First-principles data

| compound | symmetry | case | functional | remark | result | lab value |
|---|---|---|---|---|---|---|
| ordered ScAl₀.₇₅In₀.₂₅O₃ | P1̄ | - | PBEsol | - | mean electron mass 3.13 electron masses | - |
| Mn₆N | P3̄1m | -1.6% biaxial strain parallel to (0001) | PBEsol | without LO-TO splitting | top optical phonon 701 cm⁻¹ | - |
| Si₅C₃ | Amm2 | at a pressure of 16 GPa | r2SCAN | - | volume 11.2 Å³ per atom | - |
| AcAgOSe | P4/nmm | +1% biaxial strain parallel to (110) | r2SCAN | - | static permittivity 20.5 | - |
| ordered Cs₀.₂₅Rb₀.₂₅K₀.₅I | P2/m | at a pressure of 2 GPa | r2SCAN | - | lowest optical phonon at the zone centre (negative if imaginary) 19.02 cm⁻¹; mean electronic relative permittivity 2.896; long-wavelength refractive index (mean over directions) 1.702 | - |
| HfSnS₄ | C2/c | - | rev-vdW-DF2 | - | lowest optical phonon at the zone centre (negative if imaginary) 35.69 cm⁻¹ | - |
| Zn2SnGeN4 | I-4 | - | PBEsol | - | elastic constant C13 134.3 GPa; elastic constant C33 231.0 GPa; elastic constant C44 116.0 GPa; Poisson's ratio (Hill average) 0.291; longitudinal speed of sound in a polycrystal 6.495 km/s; transverse speed of sound in a polycrystal 3.528 km/s | - |
| ZrSnPtS₆ | P3m1 | under +1.5% shear between [11̄00] and [0001] | DD-r2SCANH | - | computed band gap 1.39 eV | - |
| MnSnS₄ | P2/m | under +1.5% shear between [010] and [001] | r2SCAN+rVV10 | - | lowest optical phonon at the zone centre (negative if imaginary) 106.0 cm⁻¹ | - |
| ordered Mg₀.₆Hg₀.₄Te | R3m | at a pressure of 4 GPa | HSE06 | - | change in volume -8.279 % | - |
| beta-GaS | P6₃/mmc | +3% uniaxial deformation along [112̄0] | HSE06+D3 | - | computed band gap 2.24 eV | unstrained GaS (P63/mmc): band gap = 2.53 eV |
| BaCa₂MgO | P4/mmm | - | WC | - | elastic constant C33 70.59 GPa; elastic constant C44 27.67 GPa; Poisson's ratio (Hill average) 0.257; longitudinal speed of sound in a polycrystal 4.685 km/s; transverse speed of sound in a polycrystal 2.679 km/s; elastic Debye temperature 297.2 K | - |